formula & space group & system & functional & remark & result \\
\hline
α-quartz GeO2 & P3121 & N on O's site next to Y on Ge's site, in its lowest form at each charge & HSE06 & the pair may not be bound; the supercell may bias an open shell's anisotropy; its two charges lie on unlike sites or axes; a charge isn't stable at this strain; not checked against measurements & ε(0/-1) − E$_{VBM}$ at -2% biaxial (001) strain 3.507 eV \\
beta-silicon nitride & - & Ti$_\text{Si}$-Si$_\text{N}$, lowest-energy configuration for each charge state & HSE06 & the spin is unsure; the supercell may bias an open shell's anisotropy; its two charges lie on unlike sites or axes; a charge isn't stable at this strain; not checked against measurements & ε(+2/+1) − E$_{VBM}$ at -2% biaxial (001) strain 2.683 eV \\